DFT results

[r2SCAN+rVV10] PO(OMe)3 adsorbed on hydroxylated α-Al2O3(0001), with 15.3 bridging OH per nm², coverage 0.73 per nm², intact (remark: not checked against measurements): adsorbate binding energy Eb (more negative = stronger binding) = -0.84 eV
[RPBE//rev-vdW-DF2] H₂ adsorbed on the Mo(110) surface precovered with 2.7 × 10^14 N(CH₃)₂/cm², slab area 1.12 × 10⁻¹⁴ cm² per cell (remark: the same calculation in rev-vdW-DF2 missed its lab check on clean surfaces; an adsorbed state may be short-lived): adsorption energy ΔE_ads (exothermic negative) = -0.18 eV
[r2SCAN+rVV10 in VASP] AlMe2(OiPr) adsorbed on bare AlN(10-10), coverage 0.59 per nm², intact (remark: not checked against measurements; counts from the monomer, though the vapour can be largely dimers; at best metastable, as a reacted form is lower in r2SCAN+rVV10): adsorbate binding energy Eb (more negative = stronger binding) = -4.15 eV
[RPBE-D3//r2SCAN+rVV10] TiF₄ adsorbed on single-layer MoS₂ without a substrate, not dissociated, surface concentration 0.72E14 cm-2 (remark: not checked against measurements): adsorbate binding energy Eb (more negative = stronger binding) = -0.28 eV
[r2SCAN+rVV10] AlCl3 adsorbed on Si0.5Ge0.5(100)-(2×1), with one H on each dimer atom, coverage 0.82 per nm², intact (remark: not checked against measurements; one random arrangement of the alloy; counts from the monomer, though the vapour can be largely dimers): adsorbate binding energy Eb (more negative = stronger binding) = -0.82 eV
[r2SCAN+rVV10//rev-vdW-DF2] Al(C₂H₅)₂Cl on Al-terminated θ-CuAl₂(001) (remark: the same calculation in rev-vdW-DF2 missed its lab check): adsorption energy ΔE_ads (exothermic negative) = -1.59 eV, formation energy relative to Al(s), CH₄(g), HCl(g) and H₂(g) = 0.42 eV
[rev-vdW-DF2//r2SCAN+rVV10] NH₃ on mono-Cl-terminated Ge(100)-(2×1), both dimer atoms carrying one Cl each, not dissociated, surface concentration 0.78E14 cm-2 (remark: not checked against measurements): adsorbate binding energy Eb (more negative = stronger binding) = -0.41 eV
[rev-vdW-DF2] NiCp2 adsorbed on Ru(0001), with a quarter layer of O in hcp hollows (2×2), not dissociated, surface concentration 0.99E14 cm-2 (remark: not checked against measurements; partly dissociated, with a bond stretched by over 18%): adsorbate binding energy Eb (more negative = stronger binding) = -1.43 eV
[RPBE-D3//r2SCAN+rVV10] CO2 adsorbed on bare β-Ga2O3(010), coverage 0.73 per nm², intact (remark: the surface is metastable, as it has a lower form): adsorbate binding energy Eb (more negative = stronger binding) = -0.83 eV
[rev-vdW-DF2] Ru(C6H6)(chd) adsorbed on Ru/Si-terminated CsCl-type RuSi(110), chd: 1,3-cyclohexadiene (remark: this method missed its lab check): adsorption energy ΔE_ads (exothermic negative) = -0.84 eV, formation energy referenced to solid Ru and gas-phase CH₄ and H₂ = 12.92 eV
[HSE06-D3//r2SCAN+rVV10] SiMe3(NMe2) adsorbed on chlorinated monoclinic HfO2(-111), with 2.3 terminal Cl and 6.9 bridging Cl per nm², not dissociated, surface concentration 0.76E14 cm-2 (remark: not checked against measurements): adsorbate binding energy Eb (more negative = stronger binding) = -0.63 eV
[r2SCAN+rVV10] HfBr₄ adsorbed on TiN(111) terminated by a complete O layer on the sites of the next N layer, not dissociated, surface concentration 1.08E14 cm-2 (remark: not checked against measurements; an idealized termination): adsorbate binding energy Eb (more negative = stronger binding) = -0.53 eV
[ωB97M-V//r2SCAN+rVV10] EtSH adsorbed on Si(110), with one H on each top Si atom, not dissociated, surface concentration 0.80E14 cm-2 (remark: not checked against measurements): adsorbate binding energy Eb (more negative = stronger binding) = -0.34 eV
[rev-vdW-DF2//r2SCAN+rVV10] acetylacetone (enol) adsorbed on hydroxylated rutile SnO2(110), with 4.7 terminal OH and 4.7 bridging OH per nm², not dissociated, surface concentration 0.78E14 cm-2 (remark: not checked against measurements; depends on the slab's thickness): adsorbate binding energy Eb (more negative = stronger binding) = -0.68 eV
[ωB97M-V//r2SCAN+rVV10] 2-dimethylaminoethanol adsorbed on α-cristobalite SiO2(101) with 4.9 single silanols per nm², not dissociated, surface concentration 0.61E14 cm-2 (remark: the same calculation in r2SCAN+rVV10 missed its lab check): adsorbate binding energy Eb (more negative = stronger binding) = -1.10 eV
[r2SCAN+rVV10] H₂O on the bare (112̄0) face of 4H-SiC, not dissociated, surface concentration 0.93E14 cm-2 (remark: this method missed its lab check; the search probably missed a loosely bound state; at best metastable, as a reacted form is lower in r2SCAN+rVV10): adsorbate binding energy Eb (more negative = stronger binding) = 1.86 eV
[rev-vdW-DF2//r2SCAN+rVV10] aniline adsorbed on fluorinated wurtzite ZnO(10-10), with 11.9 F per nm², coverage 0.75 per nm², intact (remark: not checked against measurements; the surface is metastable, as it has a lower form; a bond of the surface opens): adsorbate binding energy Eb (more negative = stronger binding) = -1.24 eV
[optB88-vdW//rev-vdW-DF2] NH₃ adsorbate on the Co/Si-terminated CoSi₂(110) facet (remark: the same calculation in rev-vdW-DF2 missed its lab check): adsorption energy ΔE_ads (exothermic negative) = -1.05 eV
[vdW-DF2] atomic bromine on the bare NiAl(110) surface, θ = 1.08 nm⁻² (remark: the same calculation in r2SCAN+rVV10 missed its lab check): adsorbate binding energy Eb (more negative = stronger binding) = -2.52 eV, adsorption energy with respect to 1/2 Br₂(g) = -1.47 eV
[RPBE//rev-vdW-DF2] NHNH/β-Mo₂N(001) (mixed Mo/N termination) (remark: the same calculation in rev-vdW-DF2 missed its lab check): adsorption energy ΔE_ads (exothermic negative) = -2.55 eV, formation energy ΔEf with respect to gaseous NH₃ and H₂ = 0.70 eV
[RPBE//rev-vdW-DF2] SiH₄ on Si-terminated TaSi₂(101̄2) (remark: the same calculation in rev-vdW-DF2 missed its lab check; some starts fell apart, so it may be short-lived): adsorption energy ΔE_ads (exothermic negative) = -0.19 eV
[r2SCAN+rVV10] pyridine adsorbed on bare GaAs(110), not dissociated, surface concentration 0.74E14 cm-2 (remark: this method missed its lab check): adsorbate binding energy Eb (more negative = stronger binding) = -1.39 eV
[RPBE-D3//r2SCAN+rVV10] BuSH adsorbed on amorphous Si2N2O with 1.7 NH2, 3.4 OH and 3.4 NH per nm², not dissociated, surface concentration 0.85E14 cm-2 (remark: not checked against measurements; one small patch, and a learned potential made the glass; the surface is metastable, as it has a lower form): adsorbate binding energy Eb (more negative = stronger binding) = -0.70 eV
[rev-vdW-DF2] CO adsorbed on bare Ni(111), coverage 1.20 per nm², intact (remark: the same calculation in r2SCAN+rVV10 missed its lab check): adsorbate binding energy Eb (more negative = stronger binding) = -2.01 eV